Calculated properties

formula	symmetry	method	atomic volume [Å3/atom]
TiGaO$_3$	R3c	DFT-PBEsol	10.2